{"compound": "c-boron nitride", "system": "+0.8% (110) biaxial strain", "expt.": "unstrained BN (cubic, F-43m): band gap 6.4 eV", "method": "DD-r²SCANH", "calculated electronic band gap [eV]": 6.50}
{"compound": "tetragonal Al1 B3 N4", "space_group": "P-4m2", "system": "biaxially strained by +3.6% in the (001) plane, cell otherwise fixed", "method": "HSE06+BSE", "n_BSE(589 nm)": 2.181}
{"compound": "monoclinic ordered SnS0.5Te0.5Se", "space_group": "Cm", "method": "r²SCAN+rVV10", "formation energy from the elements [eV/atom]": -0.29}
{"compound": "monoclinic ordered Sr0.5Ca0.5InSn4", "space_group": "C2/m", "method": "HSE06 hybrid DFT", "calculated electronic band gap [eV]": 0.00}
{"compound": "Co2ZrGe2", "space_group": "I4/mmm", "method": "optB88-vdW", "N(E) within ~0.2 eV of E_F [states/eV per atom]": 0.644}
{"compound": "GaAl2As2Bi", "space_group": "Cm", "method": "evGW0@r²SCAN", "calculated electronic band gap [eV]": 1.15}
{"compound": "NiAs-type MgS", "space_group": "P63/mmc", "expt.": "MgS (Fm-3m): refractive index 2.268 (at 589 nm, 298 K)", "method": "HSE06+BSE", "n_BSE(589 nm)": 2.504}
{"compound": "hexagonal In1 Ti2", "space_group": "P63/mmc", "method": "PET-OMAD-S (machine-learned potential)", "formation energy from the elements [eV/atom]": -0.17}
{"compound": "TiW3S6Te2", "space_group": "P3m1", "method": "BEEF-vdW", "N(E) within ~0.4 eV of E_F [states/eV per atom]": 0.197}
{"compound": "SrInGeH", "space_group": "P3m1", "method": "vdW-DF3-opt2", "V/N [Å³ per atom]": 21.5}
{"compound": "Rb2Au2HfS4", "space_group": "C222", "system": "on the lattice of Rb2Ag2HfS4", "method": "HISS+SOC", "calculated direct band gap [eV]": 2.538}
{"compound": "rhombohedral ordered HfSi1.5Ge2.5", "space_group": "R3m", "method": "HSE06 hybrid DFT", "calculated electronic band gap [eV]": 0.58}